First-principles data

formula  symmetry  case  theory  result
MoAgNi2  No. 119  fixed MoRuNi2 cell  BEEF-vdW  net spin moment 0.00 μ_B/atom
Ti2Cu4Ni2B  No. 139  -  PBEsol  volume per atom 11.7 Å³/atom
ScSbSe3  No. 11  -  PBEsol  calculated band gap Eg 0.50 eV
Rh5Pd  No. 123  -  PET-OMAD-S (machine-learned potential)  formation energy from the elements 0.03 eV atom⁻¹